Calculations on magnesium on a Ga$_2$AsP(001) substrate with r2SCAN yield an energy per unit interface area of 0.0270 J/m^2.
Calculations on orthorhombic barium titanate (010) with an orthorhombic silver sulfate (011) overlayer with r2SCAN+rVV10 yield a separation work of 1.28 J/m^2, a minimum interfacial distance of 2.30 Å and an interface dipole of -0.355 eV.
With r2SCAN+rVV10, we obtain for P-3m1 La2O3(01-11) on Pna21 MgSiN2(010) a separation work of 1.90 J/m^2, a minimum interfacial distance of 1.68 Å and an interface dipole of -1.03 eV.
Calculations on cubic lutetium titanate (100) with a silica(110) (I$\bar{4}$2d) overlayer, fit 3 with r2SCAN+rVV10 yield a separation work of 1.36 J/m^2, a minimum interfacial distance of 1.60 Å and an interface dipole of 0.661 eV.